Simulation summary

| compound | space group | case | theory | remark | energy relative to the Pm order with 54% unlike pairs [meV/atom] |
|---|---|---|---|---|---|
| Ni6Pd3Pt | #8 | Cm-ordered, unlike-pair fraction 36% | HISS | doubtful: it includes the strain energy of another functional's geometry | -11.27 |